DFT results

crystal & space group & system & experimental value & method & remark & result \\
\hline
RuCuP & #216 & - & - & HSE12 & - & density of states within about 0.2 eV of the Fermi level 0.359 states/eV per atom; mean Fermi velocity 8.238 10⁵ m/s \\
TaN2F4 & #2 & on the lattice of VN2F4 & - & rVV10 & - & density of states within about 0.2 eV of the Fermi level 0.067 states/eV per atom \\
Na3ZnF6 & #146 & on the lattice of Na3HgF6 & - & BEEF-vdW & doubtful: the average over energy may be far from the value at the Fermi level itself, and can even change the other way & density of states within about 0.2 eV of the Fermi level 1.545 states/eV per atom \\
Zr2Al & #139 & on the lattice of Ti2Al & - & DFT-r2SCAN & - & density of states within about 0.2 eV of the Fermi level 0.670 states/eV per atom; mean Fermi velocity 4.522 10⁵ m/s; Drude plasma energy (mean over directions) 5.061 eV; Drude plasma energy (in the basal plane) 5.700 eV; Drude plasma energy (along c) 3.444 eV; resistivity times mean free path, ρλ (mean over directions) 9.818 10⁻¹⁶ Ω m² \\
AuZnIn & #216 & - & - & DFT-HSE06 & - & density of states within about 0.2 eV of the Fermi level 0.298 states/eV per atom; mean Fermi velocity 14.34 10⁵ m/s; shear modulus (Hill average) 14.71 GPa; Young's modulus (Hill average) 41.56 GPa; elastic constant C11 94.21 GPa; elastic constant C12 71.36 GPa \\
YScAg2 & #225 & - & - & DFT (LDA) & - & density of states within about 0.2 eV of the Fermi level 0.764 states/eV per atom; mean Fermi velocity 4.180 10⁵ m/s \\
Nb2Fe3Co & #166 & - & - & DFT-r2SCAN & - & density of states within about 0.2 eV of the Fermi level 0.893 states/eV per atom; spin polarisation near the Fermi level 20.94 %; largest spin moment on one atom 2.639 μB \\
Zr3Ga & #221 & - & - & HISS & - & density of states within about 0.2 eV of the Fermi level 0.577 states/eV per atom; mean Fermi velocity 4.267 10⁵ m/s \\
ZrMo2CN2 & #107 & - & - & rMS-RPBEl & - & density of states within about 0.2 eV of the Fermi level 0.410 states/eV per atom \\
TaNbSi2C4 & P3m1 & -4.5% biaxial strain in the (10-10) plane, other dimensions held & - & DFT-PBEsol & doubtful & density of states within about 0.2 eV of the Fermi level 0.324 states/eV per atom \\
ScTiP2 & R-3m & - & - & DFT-PBEsol & - & density of states within about 0.2 eV of the Fermi level 0.498 states/eV per atom; mean Fermi velocity 4.476 10⁵ m/s \\
Mo3Cu2Al & #123 & - & - & rSCAN & - & density of states within about 0.2 eV of the Fermi level 0.558 states/eV per atom \\
cubic BaMoO3 & - & +0.5% uniaxial strain along [001] & - & HSE12s & - & density of states within about 0.2 eV of the Fermi level 0.327 states/eV per atom; energy relative to the unstrained cell -0.161 meV/atom; uniaxial stress, positive in tension -0.093 GPa \\
Ta3Nb4 & I4/mmm & -2.4% biaxial strain in the (001) plane, other dimensions held & - & WC & - & density of states within about 0.2 eV of the Fermi level 1.429 states/eV per atom \\
KAgAlF6 & #5 & - & - & SOGGA & - & density of states within about 0.2 eV of the Fermi level 0.759 states/eV per atom \\
Hf3Mn2In & #65 & - & - & r2SCAN+rVV10 & doubtful: a missing or small moment may come from starting with too little spin, or none & density of states within about 0.2 eV of the Fermi level 0.683 states/eV per atom \\
AlCoRhNi & Pmmm & - & - & DFT-HSE06 & doubtful: it relaxed to a cell whose proportions differ from the given one's by over 8% & density of states within about 0.2 eV of the Fermi level 0.291 states/eV per atom; spin polarisation near the Fermi level -41.75 %; largest spin moment on one atom 2.117 μB \\
VTi3Si2Ge2 & Pm & on the lattice of ZrTi3Si2Ge2 & - & DFT-HSE06 & - & density of states within about 0.2 eV of the Fermi level 0.457 states/eV per atom \\
Ru2Si & #225 & - & - & TM & - & density of states within about 0.2 eV of the Fermi level 1.116 states/eV per atom; mean Fermi velocity 4.888 10⁵ m/s \\
V2Te & #129 & on the lattice of Ta2Te & - & r2SCAN+rVV10 & - & density of states within about 0.2 eV of the Fermi level 0.790 states/eV per atom \\
L12 MnNi3 & #221 & +2% uniaxial strain along [110] & unstrained MnNi3 (Pm-3m): ordered moment = 3.15 μB (for Mn, atomically ordered alloy, approximate value) & LDA (VWN) & - & density of states within about 0.2 eV of the Fermi level 1.287 states/eV per atom; mean Fermi velocity 2.161 10⁵ m/s; spin polarisation near the Fermi level 14.19 %; largest spin moment on one atom 2.988 μB \\
Mn2Fe2PdCo & #10 & - & - & optPBE-vdW & - & density of states within about 0.2 eV of the Fermi level 1.155 states/eV per atom; spin polarisation near the Fermi level -0.34 %; largest spin moment on one atom 3.036 μB \\
CaTiGa & #129 & on the lattice of CaScGa & - & HSE12s+SOC & - & density of states within about 0.2 eV of the Fermi level 0.395 states/eV per atom \\
BaCaCu & #129 & on the lattice of BaCaZn & - & vdW-DF-cx & - & density of states within about 0.2 eV of the Fermi level 1.018 states/eV per atom \\